compound; system; method; remark; result
4H-SiC(0001) with an overlayer of Al2O3; "O atom (bonded to 3 Al at 1.79 to 1.80 Å; 2.0 Å from the defect's centre; 3.0 Å into the amorphous Al2O3 from the interface at the Si face (0001) of 4H-SiC) at interstitial H (charge -1; 2.9 Å into the amorphous Al2O3 from the interface at the Si face (0001) of 4H-SiC) in a stack"; r2SCAN ΔSCF on HSE06 geometries; "atoms' shifts narrowly missed their lab check; one small model of the interface; includes a wider rearrangement of the stack"; XPS binding-energy shift of O 1s from the same atom's defect-free value -1.66 eV
amorphous GaZnO_x (Ga/Zn = 2/1); "O atom (neighbours Ga at 1.86 Å (which has 4 O), Ga at 1.87 Å (4 O), Ga at 1.88 Å (4 O); 3.59 Å from the defect) at an O vacancy holding one H (charge +1; as H on metal; the missing O was bonded to 2 Ga and 1 Zn; nearest metals Zn at 1.7 Å, Ga at 1.8 Å, Ga at 3.1 Å, Ga at 3.3 Å and Ga at 3.3 Å)"; LAK ΔSCF on r2SCAN geometries; "not checked against measurements; a learned potential made the glass; without the cell's charged background, about 0.2 eV higher per unit of positive charge"; E_B(O 1s) − ⟨E_B(O 1s, defect-free film)⟩ 0.87 eV
relaxed Si0.25Ge0.75(001) capped with SiO2; "O atom (bonded to 2 Si at 1.61 to 1.65 Å with an angle of 135°; 3.4 Å from the defect's centre; 1.4 Å into the amorphous SiO2 from the interface) at a Ge dangling bond (backed by two Si and one Ge) (charge -1; 0.7 Å into the Si0.25Ge0.75 from the interface) in a stack"; HSE06 ΔSCF; "atoms' shifts narrowly missed their lab check; one small model of the interface; the alloy is an ordered stand-in"; XPS binding-energy shift of O 1s from the same atom's defect-free value -0.74 eV
amorphous InGaO_x (In/Ga = 3/1); "O atom (neighbours In at 2.07 Å (which has 5 O), In at 2.08 Å (5 O), In at 2.11 Å (5 O); 2.34 Å from the defect) at interstitial H (charge -1; as H on metal; nearest metals In at 1.8 Å, In at 2.1 Å, In at 2.3 Å, In at 2.8 Å and In at 3.5 Å)"; HSE06 ΔSCF on r2SCAN geometries; "not checked against measurements; a learned potential made the glass; usually not the lowest form at this charge; without the cell's charged background, about 0.2 eV higher per unit of positive charge"; E_B(O 1s) − ⟨E_B(O 1s, defect-free film)⟩ -0.16 eV
hydroxylated (0001) slab of wurtzite ZnO (bridging OH: 5.6 nm⁻²); "O atom (in CHO2; bonded to C, and to Zn of the surface; one of 2 alike) of the adsorbed product of the step OH* + HCOOH → O2CH* + H2O, coverage 0.92 per nm²"; PBEsol ΔSCF on r2SCAN+rVV10 geometries; "not checked against measurements; the slab has an unscreened polarization field; the product may have lower forms"; E_B(O 1s) − E_B(O 1s, O bonded to C in HCOOH gas) -3.33 eV
SiO2 on the polar faces of GaN; "O atom (bonded to 2 Si at 1.59 to 1.60 Å with an angle of 154°; 4.3 Å from the defect's centre; 1.4 Å into the amorphous SiO2 from the interface at the N face (000-1) of GaN) at an O vacancy (charge 0; 1.3 Å into the amorphous SiO2 from the interface at the N face (000-1) of GaN) in a stack"; r2SCAN ΔSCF on HSE06 geometries; "atoms' shifts narrowly missed their lab check; one small model of the interface"; oxygen 1s binding energy minus its average over the interior of the amorphous SiO2 lacking the defect -0.44 eV
amorphous oxide with a metal composition of In:Ga:Zn = 3:1:1; "O atom (neighbours Zn at 1.84 Å (which has 3 O), Zn at 1.89 Å (4 O), In at 2.07 Å (5 O); 2.65 Å from the defect) at an O vacancy (charge 0; the missing O was bonded to 3 In and 1 Zn; nearest metals In at 1.8 Å, In at 2.1 Å, Zn at 2.4 Å, In at 2.4 Å and Ga at 2.9 Å)"; r2SCAN ΔSCF; "not checked against measurements; a learned potential made the glass"; E_B(O 1s) − ⟨E_B(O 1s, defect-free film)⟩ 0.52 eV
amorphous SiO2 with a monoclinic HfO2(001) overlayer; "O atom (bonded to 2 Si at 1.62 to 1.66 Å with an angle of 118°; 5.2 Å from the defect's centre; 1.2 Å into the amorphous SiO2 from the interface) at an O vacancy (charge -1; spin moment 1 μB; 2.5 Å into the monoclinic HfO2 from the interface) in a stack"; HSE06 ΔSCF; "atoms' shifts narrowly missed their lab check; one small model of the interface; the mean of any spin-split line; includes this model's interface dipole"; ΔE_B(O 1s) relative to the average inside defect-free monoclinic HfO2 1.02 eV